CsTlClI (P4mm), Se substituting for Cl, 12.5% Se
functional: DFT-PBE
a-axis length: 4.975 Å
lattice constant c: 7.823 Å
average nearest-neighbor distance at the doped site: 2.678 Å
relative change in volume per atom: 0.394 %

B₂Fe₂PdPt (Fmm2)
functional: DFT-PBE
a-axis length: 4.596 Å
cell length b: 7.365 Å
lattice constant c: 7.730 Å
calculated density: 11.04 g cm⁻³
nearest-neighbor distance averaged over all atoms: 2.277 Å
mean nearest-neighbour (NN) distance of palladium for a coordination number of 4: 2.263 Å